Calculated properties

An O atom (bonded to 5 Zn; 3.95 Å from the defect) at interstitial H (charge +1; as a hydroxyl; nearest metals Zn at 2.3 Å, Ga at 2.4 Å, Zn at 2.8 Å, In at 3.0 Å and Ga at 3.1 Å) in amorphous InGaZnO4 was studied in LAK on r²SCAN geometries (remark: such values missed their lab check; a learned potential made the glass; the structure isn't a minimum in HSE06; includes a lasting rearrangement of the glass; the sign means little, as η is near 1), where its C_Q(¹⁷O) equals 1.33 MHz.